Calculated properties

compound & symmetry & method & optical anisotropy Δn & refractive index (RI) & experiment \\
\hline
pseudobrookite ferric titanate & - & HSE06, on the structure from r²SCAN+U, of the electrons alone, at long wavelengths & 0.046 & 2.276 & refractive index = 2.39 (pseudobrookite, at 589 nm) \\
pyrochlore dysprosium stannate & - & r²SCAN0, of the electrons alone, at long wavelengths & 0.000 & 1.915 & - \\
ZnAlSbTe & R3m & HSEsol, of the electrons alone, at long wavelengths & 0.020 & 2.955 & - \\
Sr$_7$W$_4$O$_{19}$ & C2/m & r²SCANh, of the electrons alone, at long wavelengths & 0.075 & 2.014 & - \\